Q: What does PBE give for the (011) surface plane of orthorhombic ScSeS (space group Immm, #71)?
A: The γ_surf is 0.28 J/m^2.

Task: estimate the PBE result for the (130) surface of Lu2YON2 (space group Immm).
Answer: γ_surf 1.12 J/m^2

Task: estimate the r2SCAN+rVV10 result for the (001) surface plane of orthorhombic BaPbTi2O6 (space group Amm2, #38) (remark: may be polar).
Answer: γ_surf 1.20 J/m^2

Task: estimate the r2SCAN result for the (313) surface plane of monoclinic HfZr2 (space group C2/m, #12).
Answer: γ_surf 1.94 J/m^2

Task: estimate the r2SCAN result for the (112) surface plane of orthorhombic HfMoGe (space group Pnma, #62).
Answer: γ_surf 2.15 J/m^2

Task: estimate the r2SCAN+rVV10 result for the (001) surface of Ta2NbBi (space group P4/mmm).
Answer: γ_surf 0.34 J/m^2

Task: estimate the r2SCAN result for the (101) surface of Lu3Ir (space group Pnma).
Answer: γ_surf 1.33 J/m^2

Task: estimate the r2SCAN result for the (103) surface plane of tetragonal Th2O2Te (space group I4/mmm, #139).
Answer: γ_surf 0.64 J/m^2

Q: What does r2SCAN give for the (103) surface of Zr2Ni (space group I4/mmm) (no spin)?
A: The γ_surf is 1.55 J/m^2.

Task: estimate the r2SCAN+rVV10 result for the (110) surface plane of cubic Ni3Ga7 (space group Im-3m, #229) (nonmagnetic calculation).
Answer: γ_surf 1.53 J/m^2

Q: What does r2SCAN+rVV10 give for the (0001) surface plane of trigonal LiRaPt2Al2 (space group P-3m1, #164)?
A: The γ_surf is 0.89 J/m^2.

Task: estimate the r2SCAN result for the (001) surface plane of tetragonal BaCaPd (space group P4/nmm, #129).
Answer: γ_surf 0.33 J/m^2

Task: estimate the r2SCAN+rVV10 result for the (001) surface plane of tetragonal HfPdPb (space group P4mm, #99).
Answer: γ_surf 0.41 J/m^2

Task: estimate the r2SCAN+rVV10 result for the (001) surface plane of tetragonal Ti4Bi2H (space group I4/mmm, #139).
Answer: γ_surf 0.76 J/m^2

Task: estimate the r2SCAN+rVV10 result for the (150) surface of ZrNiH (space group Cmcm) (no spin).
Answer: γ_surf 1.90 J/m^2

Task: estimate the r2SCAN+D4 result for the (001) surface of LuOI (space group P4/nmm).
Answer: γ_surf 0.10 J/m^2